{"formula": "Mn in bcc Mo at the Σ = 3 symmetric tilt boundary, GB plane (112), rotation axis [1-10]", "case": "one solute atom per 0.73 nm²", "xc": "r2SCAN", "remark": "not checked against measurements", "free-surface segregation energy from a substitutional site in bulk Mo (negative if bound) (solute at its most stable site on either fracture surface) [eV]": -0.70}